Formula	System	Method	Remark	Vertical CTL (+2 → +1) referenced to the Si VBM [eV]	E_rel (q: +2 → +1, after the vertical transition) [eV]	Offset ΔQ of the potential energy minima in the configuration coordinate diagram, +2/+1 [amu^½ Å]
O vacancy near the SiO2/Si(001) interface (model 3)	interface 1, depth 0.4 Å into a-SiO2, 2 silicon neighbors	HSE	one site in one model; a metastable level; this method missed its lab check; includes rebonding	0.48	0.21	10.9